{"compound": "gallium arsenide GaAs", "system": "As vacancy defect paired with Be incorporated on the Ga sublattice (Vac_{As}–Be_{Ga}), charge +1, spin 1/2, about Cs symmetry, nucleus: Ga with 4 As at 2.45 to 2.47 Å, 4.04 Å from the atom with the most spin", "method": "DD-PBE0 on HSE06 geometries", "remark": "this charge is never the stable one; the isotropic part lacks core polarization", "⁶⁹Ga isotropic hyperfine coupling [MHz]": 60.9, "Ga-69 dipolar hyperfine constant A_dip (A∥ = A_iso + 2A_dip) [MHz]": 4.55}
{"compound": "gallium nitride GaN", "system": "N self-interstitial paired with Si incorporated on the Ga sublattice (N_{i}–Si_{Ga}), charge +1, spin 1/2, about Cs symmetry, nucleus: Ga with 4 N at 1.96 Å, 2.9 Å from the atom with the most spin", "method": "DD-PBE0 on HSE06 geometries", "remark": "the isotropic part lacks core polarization", "⁶⁹Ga isotropic hyperfine coupling [MHz]": -10.2, "Ga-69 dipolar hyperfine constant A_dip (A∥ = A_iso + 2A_dip) [MHz]": 0.80}